First-principles data

Within r2SCAN, zinc-site germanium (Ge(Zn)) (6-fold site) in Hf3Zn3N (Fd-3m) (1 in 12) is found to have a density of states N(E) averaged over approximately E_F ± 0.4 eV of 0.521 states/eV per atom. A two-dimensional (2D) nanosheet of ZrSeTe (Cm) (1 layer) was studied in r2SCAN+rVV10, where its ionization potential (IP) equals 5.0 eV. Arsenic-site sulfur (S(As)) (site 1 of 3) in AgSn2As3 (Cc) (1 in 18) was studied in PBEsol, where its substitution energy equals 0.0 eV. Within LAK, the (110) aluminum orthovanadate surface (Cmcm) (9.1 Å film) is found to have an ionization potential (IP) of 8.1 eV. Palladium-site zinc (Zn(Pd)) in Co3PdNi3 (R3) (1 in 4) was studied in r2SCAN, where its density of states N(E) averaged over approximately E_F ± 0.4 eV equals 0.935 states/eV per atom, its spin polarization ratio near the Fermi energy equals -71.37 %, its M_tot per cell equals 31.18 Bohr magnetons and its largest local spin magnetic moment μ_spin equals 2.008 Bohr magnetons. A two-dimensional (2D) nanosheet of NbMoS3Se (Pm) (1 layer) was studied in r2SCAN, where its density of states N(E) averaged over approximately E_F ± 0.2 eV equals 0.529 states/eV per atom. the (101) HfV2Ga4 surface (I4/mmm) (12.0 Å film) was studied in HSE06 (remark: doubtful: it includes the strain energy of another functional's geometry), where its surface energy equals 1.6 J/m^2. Within r2SCAN, lanthanum-site niobium (Nb(La)) in tetragonal lanthanum orthovanadate (1 in 6) is found to have a substitution energy of 6.1 eV. Within HSE06, silicon-site phosphorus (P(Si)) (site 5 of 7) in ordered Ge0.0625Si0.9375 (R3) (1 in 30) is found to have a density of states N(E) averaged over approximately E_F ± 0.4 eV of 0.165 states/eV per atom. Within HSE06, the (110) YSO surface (Cmce) (5.1 Å film) is found to have a surface energy of 1.0 J/m^2. CoNi5 (Cmmm) was studied in SevenNet-0 (machine-learned potential), where its volume equals 11 Å³/atom. Pd4Ge4Se3S (P1) was studied in PET-OMat-S (machine-learned potential), where its B_0 equals 97 GPa.